Calculated properties

wurtzite GaN [P63mc], Ge on Ga's site next to interstitial N, charge +1, spin 1/2, about C1 symmetry, nucleus: Ga with 4 N at 1.91 to 1.94 Å, 2.64 Å from the atom with the most spin | r²SCAN on HSE06 geometries (remark: the isotropic part lacks core polarization; in a test radical the isotropic part was over 25% off the all-electron value) | isotropic ⁶⁹Ga hyperfine coupling a: 86.3 MHz | axial ⁶⁹Ga hyperfine coupling b (A∥ = a + 2b): 13.1 MHz